Simulation summary

r2SCAN gives Hf2TiPd in P4/mmm an energy of formation of -0.3 eV/atom.
r²SCAN+rVV10 predicts that GaSn2Bi in P4/mmm has a shear modulus of 8.5 GPa, a Young's modulus of 24.2 GPa, a Poisson ratio of 0.42, a density of 8.15 g/cm³, a hydrostatic bulk modulus of 52.1 GPa and a universal anisotropy index of 3.7.
r2SCAN gives LiBaBiS3 in Pnma a nearest neighbours (Li–S) of 2.43 Å, a nearest neighbours (Bi–S) of 2.78 Å and a nearest neighbours (Ba–S) of 3.18 Å.
r2SCAN gives TiNbCP in P-6m2 a permittivity at 633 nm (ε1) of 3.1 and a permittivity at 633 nm (ε2) of 23.
r2SCAN gives Sr2IrIn8 in P4/mmm a resistivity times mean free path along worst axis of 30.9 ×10⁻¹⁶ Ω m².
r2SCAN predicts that MnCuGa in P6_3/mmc has a reflectance (450 nm) of 51 %, a reflectance (550 nm) of 52 %, a reflectance (633 nm) of 52 % and a reflectance (650 nm) of 52 %.
r²SCAN+rVV10 shifted to the HSE06 gap predicts that Na2SrCdAs2 in Pmc2_1 has a computed onset above band gap of 0.13 eV, an onset of direct absorption at 10 per μm of 2.16 eV, a direct absorption at 589 nm of 9.1 per μm and an efficiency of an ideal solar cell 0.5 μm thick by direct absorption of 21.3 %.
r²SCAN+rVV10 gives NaGaSeS in I2_12_12_1 an electron mass (along a) of 0.26 m_e, an electron mass (along b) of 0.28 m_e and an electron mass (along c) of 0.28 m_e.
r2SCAN gives NiCo2FeSe6 in R3 a net moment of 0.3 μB/atom.
r2SCAN gives Mg3Zn13 in Amm2 a states at the Fermi level of 0.30 per eV per atom.
r2SCAN gives FeCoB in Pnma a bulk modulus of 245 GPa.
r2SCAN predicts that Hf4PtGe in P4/mcc has an interband ε2 (3 eV) of 12 and an interband ε2 (5 eV) of 9.9.
r²SCAN with spin–orbit coupling predicts that Ti2(PO4)2(SO4) in Cc has a valence spin splitting of 0.00 meV and a conduction spin splitting of 12 meV.
r2SCAN predicts that Mg5Rh4Pt in P4/mmm has a width of hyperbolic range of 0.00 eV and a mean interband ε2 from 800 to 2500 nm of 27.
r²SCAN shifted to the HSE06 gap predicts that Mg2TcO4 in Imm2 has a refractive index at 589 nm (along a) of 2.42, a refractive index at 589 nm (along b) of 1.98 and a refractive index at 589 nm (along c) of 2.13.
r²SCAN+rVV10 predicts that Ba2AlBiAs in P21/m has a permittivity at 633 nm (ε1) of 6.6 and a permittivity at 633 nm (ε2) of 6.3.
r2SCAN gives Ca2NiRhSn4 in Amm2 a plasma frequency of 4.33 eV, a rms Fermi velocity of 6.48 ×10⁵ m/s, a resistivity times mean free path of 17.6 ×10⁻¹⁶ Ω m², a lowest plasma frequency of 3.83 eV, a highest plasma frequency of 4.70 eV and a resistivity times mean free path along best axis of 14.3 ×10⁻¹⁶ Ω m².
r2SCAN predicts that Pd8Pt2Bi in C2/m has an electrons per atom (filled shells, Pd 4d) of 9.3, a band centre from the Fermi level (filled shells, Pd 4d) of -2.55 eV, an electrons per atom (filled shells, Pt 5d) of 9.0, a band centre from the Fermi level (filled shells, Pt 5d) of -2.81 eV, an electrons per atom (filled shells, Bi 6s) of 1.7 and a band centre from the Fermi level (filled shells, Bi 6s) of -11.61 eV.
r²SCAN+U predicts that mullite-type GdMn2O5 has a mean electron mass of 4.70 m_e.
r2SCAN predicts that HfTa5 in Cmmm has a reflectance (450 nm) of 38 %, a reflectance (550 nm) of 39 %, a reflectance (633 nm) of 65 % and a reflectance (650 nm) of 69 %.
r2SCAN predicts that SnPO4 in P2_1/c has a mean Bader charge (Sn) of 2.16 e, a mean Bader charge (P) of 3.90 e and a mean Bader charge (O) of -1.51 e.
r2SCAN gives LaYSc in P4/nmm an energy of formation of 0.1 eV/atom.
r²SCAN with spin–orbit coupling predicts that Sr2CuAgAs2 in P-6m2 has a valence spin splitting of 0.00 meV and a conduction spin splitting of 0.00 meV.
r²SCAN+U+rVV10 predicts that Ag2CdMnBr6 in R3 has a volume of 26 Å³/atom.